{"compound": "a-HfO2 with a surface OH coverage of 6.7 per nm²", "system": "reaction [C6H6N]* + HfCp(OMe)3 → OMe* + [C6H6N]Hf(C5H5)(OMe)2 (HfCp(OMe)3 = (cyclopentadienyl)trimethoxohafnium) at a full inhibitor layer of aniline (bound by aniline + OH* → C6H6N* + H2O; 4.2 per nm²), 1.19 nm² surface unit cell", "method": "optB88-vdW//r2SCAN+rVV10", "remark": "not checked against measurements; one patch of a glass that a learned potential made", "energy of the transition state with respect to the separated reactants [eV]": 0.73, "surface reaction barrier starting from the adsorbed state [eV]": 1.57, "adsorbed-product state energy with respect to the isolated reactants [eV]": -0.95, "reaction energy including product desorption, relative to the separated reactants [eV]": 0.01}
{"compound": "bare tungsten(110)", "system": "reaction Hf(NMe2)4 → C8H23HfN4* + H* (by C-H scission; Hf(NMe2)4 = tetrakis(dimethylamido)hafnium) at a full inhibitor layer of phenylphosphonic acid (bound by PhPO3H2 → PC6H6O3* + ½ H2; 2.0 per nm²), less one molecule per cell,, 1.48 nm² surface unit cell", "method": "rev-vdW-DF2//r2SCAN+rVV10", "remark": "not checked against measurements", "energy of the transition state with respect to the separated reactants [eV]": -1.69, "surface reaction barrier starting from the adsorbed state [eV]": 0.29, "ΔE_TS, inhibited minus uninhibited surface, each at its best site [eV]": 1.35, "adsorbed-product state energy with respect to the isolated reactants [eV]": -2.29}